Simulation summary

We ran RPBE on Fe at the Σ5 (210)[001] symmetric tilt grain boundary in bcc Mo (one solute atom per 0.89 nm²) (remark: the same calculation in r2SCAN missed its lab check) and found that its E_seg at the most favorable segregation site, relative to a substitutional site in bulk Mo (negative if bound) is -0.94 eV.